Q: What does HISS give for PbNiK2O4 (P2/m, No. 10) (ferromagnetically ordered)?
A: The computed band gap is 3.0 eV.

Measurements on unstrained Cr5B3 (I4/mcm) find a band gap of 0 eV (metallic, no gap).
Task: estimate the TASK result for Cr5B3 (I4/mcm, No. 140) (sheared by +2.25% between the [001] and [100] axes).
Answer: computed band gap 0.0 eV

Task: estimate the DFT-HSE06 result for Ti2IrPtNi2Ga2 (P-4m2) (on the lattice of Ti2IrPtNi2Al2).
Answer: computed band gap 0.0 eV

Task: estimate the DFT-r2SCAN result for Co2PtSc (P4/mmm, No. 123) (spin-parallel state) (remark: doubtful: it relaxed to a cell whose proportions differ from the given one's by over 8%).
Answer: computed band gap 0.0 eV